DFT results

HCOO on EtCp-precovered Ir(111) (1.9 EtCp/nm²), A = 1.61 nm² | rev-vdW-DF2 | d_min(O–Ir), adsorbate O to surface Ir: 2.15 angstrom | O–C bond distance in the adsorbate: 1.27 angstrom | C–H bond distance in the adsorbate: 1.11 angstrom